## β-Ga2O3 (C2/m), Gd on Ga's site, octahedral Ga site, neutral
PBEsol results
on-site IFC of Gd (softest axis): 14.0 eV/Å²
on-site force constant of Gd along the intermediate principal axis: 19.2 eV/Å²
on-site spring constant k_max of gadolinium in the direction of greatest stiffness: 23.4 eV/Å²